Calculated properties

Within r2SCAN, BaSrAg2 in Fm-3m is found to have an enthalpy of formation of -0.22 eV atom⁻¹. Within r2SCAN, FrTlF2 in #12 is found to have an enthalpy of formation of -2.32 eV atom⁻¹. Within r2SCAN+rVV10, PtH2Br4 in P-1 is found to have an enthalpy of formation of -0.21 eV atom⁻¹. YInTe2 in #160 was studied in r2SCAN+rVV10, where its enthalpy of formation equals -1.12 eV atom⁻¹. Within r2SCAN, Y2Pt2Si3 in #63 is found to have an enthalpy of formation of -1.08 eV atom⁻¹. Within r2SCAN, Ti2CoRhSb2 in Pm is found to have an enthalpy of formation of -0.79 eV atom⁻¹. Y6CSe2 in #14 was studied in r2SCAN+rVV10, where its enthalpy of formation equals -1.00 eV atom⁻¹. Within r2SCAN, Nb2CrRu in #225 is found to have an enthalpy of formation of -0.14 eV atom⁻¹. CsVF5 in C2/c was studied in r2SCAN+U, where its enthalpy of formation equals -3.11 eV atom⁻¹. Zr2Cr3Si4 in #14 was studied in r2SCAN, where its enthalpy of formation equals -0.56 eV atom⁻¹. Within r2SCAN, Mn3Al4 in #12 is found to have an enthalpy of formation of -0.18 eV atom⁻¹. Ba5Zn in #12 was studied in r2SCAN, where its enthalpy of formation equals -0.05 eV atom⁻¹. C8H24Ge2InP in #2 was studied in r2SCAN+rVV10, where its enthalpy of formation equals -0.14 eV atom⁻¹. Sr2La2CoW2O12 in #166 was studied in r2SCAN+U, where its enthalpy of formation equals -2.90 eV atom⁻¹. Within r2SCAN+rVV10, La2SnTe in #15 is found to have an enthalpy of formation of -1.43 eV atom⁻¹. NbAsSe3 in #62 was studied in r2SCAN+rVV10, where its enthalpy of formation equals -0.56 eV atom⁻¹. Ba2SrAs in #160 was studied in r2SCAN+rVV10, where its enthalpy of formation equals -0.79 eV atom⁻¹. Within r2SCAN, Co3Si in #221 is found to have an enthalpy of formation of -0.12 eV atom⁻¹. Within r2SCAN, Mg2Ag9In in #123 is found to have an enthalpy of formation of -0.10 eV atom⁻¹. Within r2SCAN+rVV10, KSr2AcTe4 in #10 is found to have an enthalpy of formation of -1.87 eV atom⁻¹. Ca2Pd2Pt6P in #38 was studied in r2SCAN, where its enthalpy of formation equals -0.74 eV atom⁻¹. Within r2SCAN, CaRhAu in Imma is found to have an enthalpy of formation of -0.58 eV atom⁻¹. Within r2SCAN+rVV10, K4LaY3Te8 in #166 is found to have an enthalpy of formation of -1.68 eV atom⁻¹. Sr2AgN in #63 was studied in r2SCAN, where its enthalpy of formation equals -0.53 eV atom⁻¹. Within r2SCAN+U, FeSc2TiO6 in #1 is found to have an enthalpy of formation of -3.25 eV atom⁻¹. Within r2SCAN, CaAu6 in #15 is found to have an enthalpy of formation of -0.39 eV atom⁻¹. Within r2SCAN, BaAu2Zn4 in Pnma is found to have an enthalpy of formation of -0.40 eV atom⁻¹. CaAg2ZnIn in Imm2 was studied in r2SCAN, where its enthalpy of formation equals -0.24 eV atom⁻¹. Ta3InB2 in #194 was studied in r2SCAN, where its enthalpy of formation equals -0.55 eV atom⁻¹. Ca2Pt5Ga4 in #69 was studied in r2SCAN, where its enthalpy of formation equals -0.91 eV atom⁻¹. Within r2SCAN, La2CoAl4Ge2 in I4/mmm is found to have an enthalpy of formation of -0.65 eV atom⁻¹. KAc2AlO5 in I4/mcm was studied in r2SCAN, where its enthalpy of formation equals -3.21 eV atom⁻¹.